{"compound": "trigonal Zr2HfS2Se4", "space_group": "P3m1, trigonal", "system": "pressure: 3 GPa", "method": "r2SCAN+D3(BJ)", "volume [Å³ per atom]": 22.8}
{"compound": "monoclinic PoSe2", "space_group": "C2/m, monoclinic", "method": "HSE06+D3(BJ)", "bulk modulus [GPa]": 40}
{"compound": "trigonal Zn2HgS2Te", "space_group": "P3m1, trigonal", "method": "r2SCAN", "formation energy [eV per atom]": -0.56}
{"compound": "ScPtZn", "space_group": "P-62m", "method": "PET-MAD-S 1.6 (machine-learned potential)", "formation energy [eV per atom]": -1.02}
{"compound": "tetragonal K2Ca2SbBi", "space_group": "P4mm, tetragonal", "method": "HSE06", "lowest optical phonon at the zone centre (negative if imaginary) [cm⁻¹]": 49.04}
{"compound": "Cu2Ga2SO3", "space_group": "Cm", "method": "PBEsol", "formation energy [eV per atom]": -1.01}
{"compound": "Ba2MnZn2P2O2", "space_group": "I4/mmm", "method": "PBEsol", "bulk modulus [GPa]": 72}
{"compound": "cubic VLuBa2O6", "space_group": "Fm-3m, cubic", "method": "HSE06", "computed band gap [eV]": 2.89}
{"compound": "orthorhombic Ga2ZnCaSi", "space_group": "Imm2, orthorhombic", "method": "HSE12+SOC", "computed band gap [eV]": 0.00}
{"compound": "orthorhombic HgPd5", "space_group": "Cmmm, orthorhombic", "system": "using the Pd5Zn cell parameters", "method": "LDA", "density of states within about 0.2 eV of the Fermi level [states/eV per atom]": 1.157}
{"compound": "CsMgSbBr6", "space_group": "P312", "method": "r2SCAN", "remark": "without LO-TO splitting", "highest zone-center phonon [cm⁻¹]": 245}
{"compound": "cubic Ti3Ge", "space_group": "Pm-3m, cubic", "method": "HISS", "volume [Å³ per atom]": 15.8}